Computed values

r2SCAN+rVV10 gives the etch step HBr(g) → Br (on 1 Ta) + H (on 1 C) (HBr breaking its H-Br bond) on (100)-oriented TaC with a clean surface (surface area of 1.29 nm² per cell) (remark: not checked against measurements; no saddle was found) an energy barrier from the start of the reaction path of 0.00 eV. r2SCAN with a full core hole gives an O atom (neighbours Ga at 1.86 Å (which has 4 O), Zn at 1.93 Å (4 O), In at 2.28 Å (5 O), In at 2.63 Å (4 O); 2.73 Å from the defect) at an O vacancy (charge 0; the missing O was bonded to 2 In and 2 Zn; nearest metals In at 1.8 Å, In at 2.2 Å, Zn at 2.4 Å, Zn at 3.0 Å and Zn at 3.4 Å) in amorphous 1:1:4 indium-gallium-zinc oxide (remark: such values missed their lab check; a learned potential made the glass; it may ionize in a larger cell) a defect-induced shift of the same atom's O K-edge onset of -0.66 eV and an O K-edge absorption centroid shift relative to the same atom without the defect of -0.46 eV. one-shot HSE06 on r2SCAN+rVV10 orbitals and geometries predicts that a substrate-free cubic CeO$_2$ film (Fm-3m fluorite phase, (111) orientation, 5 cation layers) (surface loading of 1 H$_2$O for every 51 Å² of each face) (remark: not checked against measurements; sensitive to the arrangement of H; the k-mesh can miss a band edge) has a VBM depth below the mean vacuum level of the two faces of 7.22 eV. LAK with a full core hole on r2SCAN geometries gives an O atom (neighbours Zn at 1.86 Å (which has 4 O), Ga at 2.03 Å (6 O), Zn at 2.11 Å (5 O), In at 2.24 Å (6 O)) in amorphous InGaZnO4 (defect-free, quenched sample 7, 1 eV broadening, energy scale calibrated to ZnO's measured peak) (remark: such values missed their lab check; a learned potential made the glass) an oxygen K-edge XAS onset (0.25 Mb cross-section threshold) of 532.17 eV, a centroid energy of the O K-edge absorption spectrum between 528 and 548 eV of 538.53 eV, an O K-edge XAS peak position (1st of 2 peaks) of 534.8 eV and a photon energy of O K-edge absorption peak 2 of 2 of 537.4 eV. a collision-limit estimate on CCSD(T)//PBE0-D3(BJ) gives the gas-phase reaction Ni(CO)3(NH3) → Ni(CO)3 + NH3 (remark: not checked against measurements; the program warned about an electronic state) an upper bound on log10(k∞/s⁻¹) at 200 °C of 9.0, an upper bound on log10(k∞/s⁻¹) at 300 °C of 10.4 and an upper bound on log10(k∞/s⁻¹) at 400 °C of 11.4. optB88-vdW//r2SCAN+rVV10 gives an inhibitor layer of imidazole (bound by imidazole → C3H3N2* + ½ H2) on Cu (111), bare (A = 1.48 nm² per cell) (remark: r2SCAN+rVV10 missed its lab check on layers' densities and losses) a reaction energy per additional molecule on increasing the coverage from 4 to 4.7 nm⁻² of -0.40 eV, a reaction energy per additional molecule on increasing the coverage from 4.7 to 5.4 nm⁻² of -0.40 eV, a reaction energy per additional molecule on increasing the coverage from 5.4 to 6.1 nm⁻² of -0.14 eV and a reaction energy per additional molecule on increasing the coverage from 6.1 to 6.7 nm⁻² of 1.50 eV. r2SCAN predicts that $\mathrm{V_{Nb}}^{0}$ in Nb$_4$N$_3$ (I4/mmm) (chemical-potential range limited by precipitation of the pure elements or by vacancies forming spontaneously, without other compounds as competing phases) (remark: not checked against measurements) has an E$_f$ (Nb-rich) of 1.63 eV and an E$_f$ (N-rich) of 0.00 eV. ωB97M-V/SMD//B3LYP-D4 gives aqueous-phase scission of the silicon–oxygen bond in Si(OSiH$_3$)$_3$-OH (a molecular model for SiO$_2$) by HF (3 extra explicit H2O, [etchant] = 1 M, associative pathway) (remark: this method missed its lab check) an electronic energy of the pre-reaction complex with respect to the separated reactants of -33.4 kJ mol⁻¹, an electronic energy of the first transition state (Si–F bond formation with 2 hydrogen transfers) with respect to the isolated reactants of -10.0 kJ mol⁻¹, an electronic energy of adduct IM1 with respect to the separated reactants of -29.5 kJ mol⁻¹, a relative electronic energy of TS2 (2 H transfers, separated reactants as zero) of -13.1 kJ mol⁻¹, an electronic energy ΔE of intermediate 2 (adduct) referenced to the free reactants of -43.3 kJ mol⁻¹ and an electronic energy of TS3 (Si-O bond cleavage) relative to the separated reactants of -28.2 kJ mol⁻¹. r2SCAN with HSE06 band edges gives interstitial Si in zinc-blende BP (F-43m) (with the pure elements as reservoirs) (remark: a lower state may be missing; not checked against measurements) a formation energy for E$_F$ in the middle of the band gap of 8.54 eV and a preferred defect charge q with the electron chemical potential at mid-gap of 0.00 e. rev-vdW-DF2 gives the reaction Mo(acac)3* + H* → Mo(acac)2* + Hacac* on Mo(110) (Hacac: acetylacetone (enol), acac: acetylacetonate) (remark: this method missed its lab check; the saddle is only one stage's, and another may be higher; a much lower path may exist; DFT didn't follow the whole path) an activation barrier with respect to the separately adsorbed reactants of 2.19 eV. r2SCAN+rVV10 predicts that MeSH adsorbed on bare NiAl(110) (molecular adsorption, coverage 1.08 nm⁻²) (remark: this method missed its lab check) has an E$_{slab}$+ads − E$_{slab}$ − E$_{ads}$,free of -0.77 eV. a collision-limit estimate on r2SCAN-D4//PBE0-D3(BJ) gives the gas-phase reaction Ru(thd)2(CO)2 → Ru(thd)(CO)2 + thd (thd: 2,2,6,6-tetramethyl-3,5-heptanedionato) (remark: not checked against measurements) an upper bound on log10(k∞/s⁻¹) at 200 °C of -14.1, an upper bound on log10(k∞/s⁻¹) at 300 °C of -7.7 and an upper bound on log10(k∞/s⁻¹) at 400 °C of -3.2. LAK on r2SCAN geometries gives an In atom (neighbours O at 2.04, 2.09, 2.11, 2.26 and 2.28 Å; nearest metal Zn at 3.05 Å; 4.78 Å from the defect) at an O vacancy holding two H (charge +1; as two H on metals; the missing O was bonded to 4 Zn; nearest metals Zn at 1.8 Å, Zn at 1.9 Å, Zn at 2.3 Å, Zn at 2.4 Å and Zn at 3.1 Å) in indium zinc oxide (amorphous, 1 In per 5 Zn) (remark: a learned potential made the glass; the structure isn't a minimum in HSE06; this form is never the stable one in HSE06) a s-channel spin population in the atom's projector augmented-wave sphere of -0.001 electrons, a spin-up minus spin-down p occupancy of the atom's PAW sphere of -0.001 electrons and an atomic d spin population ρ$_d$ within the PAW radius of 0.001 electrons. CCSD(T)//ωB97X-D3(BJ) gives the reaction B(SiCl$_3$)Cl$_2$(g) + e⁻ → BCl$_2$⁻(g) + SiCl$_3$(g) (remark: not checked against measurements) a thermochemical reaction threshold ΔE(0 K) of 2.34 eV. transition-state theory on r2SCAN+rVV10 (no better than guessing on published processes) predicts that the initial uptake of Mo(CO)6 after the inhibitor benzenethiol (100 Pa; a full layer wherever it stays) on bare Mo(110) versus amorphous Si$_3$N$_4$ with 4.3 NH$_2$ and 4.3 NH per nm² (gas-phase precursor at a pressure of 10 Pa) (remark: this method missed its lab check on sticking probabilities; first steps on ideal surfaces, not a film's selectivity; one patch of a glass that a learned potential made; the slab has a lower form; this approach missed its lab check on selectivity; uptake on Mo(110) may be too high) has a decadic logarithm of the uptake rate ratio r(Mo(110))/r(Si$_3$N$_4$) at 150 °C of 5.6, a decadic logarithm of the uptake rate ratio r(Mo(110))/r(Si$_3$N$_4$) at 250 °C of 3.9 and a decadic logarithm of the uptake rate ratio r(Mo(110))/r(Si$_3$N$_4$) at 350 °C of 2.7. r2SCAN + spin-orbit coupling predicts that La$_3$GaBr$_3$ (Pm$\bar{3}$m) (r2SCAN-optimized geometry) (remark: without dispersion, so weakly bound layers or chains may lie too far apart) has a specific Sharvin conductance, (001) plane of 0.159 ×10¹⁵ S/m², a specific Sharvin conductance, (110) plane of 0.157 ×10¹⁵ S/m² and a specific Sharvin conductance, (111) plane of 0.158 ×10¹⁵ S/m². r2SCAN+rVV10 gives zinc blende AlN with Zn on 25% of the cation sites and Ta on 12.5% of the cation sites (stress-free, one quasi-random Al30Zn12Ta6N48 cell) (remark: not checked against measurements) an energy relative to the wurtzite-type (B4) structure of 62.8 meV per formula unit. HSE06 gives F on O's site in amorphous In-Zn oxide (In:Zn = 5:1) (at an O site originally bonded to In at 2.04 Å, In at 2.11 Å, In at 2.15 Å, Fermi level at the conduction band minimum, against ½F2 and ½O2) (remark: a learned potential made the glass; not checked against measurements; one site in one model) an energy required to form the defect in charge state +1 of -1.74 eV. PBEsol ΔSCF on r2SCAN geometries gives $\mathrm{O_{i}}$ in zinc blende SiGe (an ordered alloy, charge 0, atom: Ge with 1 O at 1.80 Å and 3 Si at 2.37 Å, 1.8 Å from the defect) (remark: such values missed their lab check; one k-point can split like atoms by about 0.3 eV; it made Ge-O's shifts about four times too small) a Ge 2p core-level shift relative to the perfect crystal of 0.33 eV. r2SCAN predicts that Cl at an interstitial site in amorphous Ga-Zn oxide (Ga:Zn = 1:5 at. ratio) (site where it relaxes to chloride at q = -1, with Cl–Zn bonds of 2.25 and 2.62 Å, Fermi level at the CBM, referenced to ½Cl$_2$) (remark: a learned potential made the glass; not checked against measurements; one site in one model) has an energy required to form the defect in charge state -1 of -1.61 eV. transition-state theory on r2SCAN+rVV10 gives the reaction Mo(cht)(CO)3 → Mo(cht)(CO)2* + CO* (Mo(cht)(CO)3 = tricarbonyl(cycloheptatriene)molybdenum) at a full inhibitor layer of acetic acid (bound by AcOH → C2H3O2* + ½ H2; 7.4 per nm²), less one molecule per cell, on W (110), bare (A = 1.48 nm², P = 10 Pa) (remark: not checked against measurements; a lower path may exist; an unconfirmed saddle; with estimated vibrations) a log10 of the net turnover frequency in s⁻¹ at 150 °C, neglecting competing reactions of -18.7, a log10 of the net turnover frequency in s⁻¹ at 250 °C, neglecting competing reactions of -16.0 and a log10 of the net turnover frequency in s⁻¹ at 350 °C, neglecting competing reactions of -14.1. HSE06 predicts that LaIrGe$_3$ (I4mm) (r2SCAN-optimized geometry) has a specific Sharvin conductance, (001) plane of 0.361 ×10¹⁵ S/m², a specific Sharvin conductance, (100) plane of 0.303 ×10¹⁵ S/m², a specific Sharvin conductance, (110) plane of 0.300 ×10¹⁵ S/m², a specific Sharvin conductance, (101) plane of 0.326 ×10¹⁵ S/m² and a specific Sharvin conductance, (111) plane of 0.310 ×10¹⁵ S/m². LDA gives Hf$_{0.5}$Zr$_{0.5}$O$_2$ with the tetragonal P42/nmc structure (+3% biaxial strain relative to the polar phase's (101) plane, lowest-energy orientation for this phase, one Hf$_{16}$Zr$_{16}$O$_{64}$ SQS cell) (remark: not checked against measurements; the tetragonal cell is distorted, and is tetragonal only on average) a mean optical dielectric constant of 5.30. scalar-relativistic r2SCAN predicts that an isolated neutral Be–Pt atom pair (spin-polarized (unrestricted), lowest state found) has an expectation value of S² at a separation of 1 Å of 0.00, an expectation value of S² at a separation of 1.1 Å of 0.00, an expectation value of S² at a separation of 1.2 Å of 0.00, an expectation value of S² at a separation of 1.3 Å of 0.00, an expectation value of S² at a separation of 1.4 Å of 0.00 and an expectation value of S² at a separation of 1.5 Å of 0.00. HSE06 gives a peroxide center from intrinsic hole trapping (q = +2) in amorphous indium-gallium-zinc oxide with a metal atom ratio of 1:4:1 (on atoms within a few angstroms of one oxygen site at the valence band top, originally bonded to gallium at 1.82 Å, zinc at 2.00 Å and indium at 2.12 Å) (remark: a learned potential made the glass; not checked against measurements, and a related check on crystals missed; a single hole may be bound too weakly; one site in one model) an effective correlation energy U of -0.16 eV. rev-vdW-DF2//r2SCAN+rVV10 gives the reaction Ga(C2H5)2* → GaH(C2H5)* + C2H4(g) (β-hydride elimination; the group's β H atom goes to the Ga atom that bore the alkyl) at the two atoms of one dimer (Si-Ga(C2H5)2 and Si-H) on (2×1)-reconstructed Si(001) slab with the remaining surface sites capped by H atoms (in-plane supercell area of 2.36 nm²) (remark: not checked against measurements; the products lie above the transition state; the saddle covers only part of the step) an activation barrier (from the start of the path) of 1.29 eV and an overall barrier E$_b$ (biggest climb from any state to a downstream state, up to and including desorption) of 1.40 eV. ωB97X-D3(BJ) predicts that gaseous Zn(NHMe)⁻ (singlet, anion of: (methylamido)zinc) has a Hirshfeld charge on Zn of -0.44 e and a Hirshfeld charge on the methylamido ligand of -0.56 e. r2SCAN+rVV10//rev-vdW-DF2 predicts that the reaction Ir(acac)(CO)2(g) → Ir(s) + C2H4(g) + 1/2 C2H2(g) + 4 CO(g) + H2(g) (acac: acetylacetonate) (remark: this method missed its lab check, putting depositions too far uphill) has a reaction energy (electronic) of 6.35 eV, a thermodynamic driving force as ΔG of reaction at 200 °C, each gas at 1 bar of 1.86 eV, a thermodynamic driving force as ΔG of reaction at 300 °C, each gas at 1 bar of 1.04 eV and a thermodynamic driving force as ΔG of reaction at 400 °C, each gas at 1 bar of 0.24 eV. r2SCAN ΔSCF on HSE06 geometries gives a Si atom (bonded to 3 N at 1.81 to 1.82 Å and 1 C at 1.88 Å; 1.4 Å into the 4H-SiC from the interface at the C face (000-1) of 4H-SiC) in a stack of SiO$_2$/4H-SiC structure (polar faces) after nitridation (remark: atoms' shifts narrowly missed their lab check; one small model of the interface; the frozen core made Si's shifts 12% too large in test molecules) a Si 2p XPS peak shift toward higher binding energy from the average position inside the 4H-SiC of 1.64 eV. r2SCAN gives a MgF$_2$(101) slab (P4$_2$/mnm) (rutile-type, 17.7 Å slab model with two fluorine-terminated surfaces, cut across a 1.00 Å interlayer gap, geometry optimized in the 1×1 cell) (remark: may be a surface state) an ionisation potential (vacuum level minus highest occupied level) of 8.79 eV. r2SCAN on r2SCAN+rVV10 geometries gives Ge in place of Zr at the 180° domain wall on (010) in polar orthorhombic (Pca21) ZrO2 (with the tetragonal pattern kept and the polar layers in register, charge 0, defect at (0, 0, 0) of the non-polar parent's cell, one defect per 54 Å² of wall) (remark: not checked against measurements) an abs(ΔE) between the two domains of 0.000 eV. PBE0-D3(BJ)/SMD//B3LYP-D4 predicts that F⁻ attack on a Hf(OH)$_3$-OHf(OH)$_3$ cluster representing HfO$_2$ with Hf–O bond rupture in aqueous medium (3 added explicit waters, c(etchant) = 1 mol/L, via initial addition of the new group to the metal) (remark: this method missed its lab check; includes the metal's uptake of water; the metal may hold too few waters; forms with a further bridge, which can be much lower, were left out) has a reactant-complex free energy at 25 °C, referenced to the free reactants of -29.5 kJ mol⁻¹, a Gibbs free energy of the first transition state (Hf-F bond formation) relative to the separated reactants at 25 °C of -1.8 kJ mol⁻¹, a free energy at 25 °C of the intermediate with the bond unbroken and a new non-aqua ligand on the metal centre, relative to the isolated reactants of -74.9 kJ mol⁻¹, a Gibbs free energy change ΔG on going from the separated reactants to the second TS (Hf–O scission) at 25 °C of -30.7 kJ mol⁻¹ and a ΔG$_{PC}$ relative to isolated reactants (T = 25 °C) of -34.9 kJ mol⁻¹.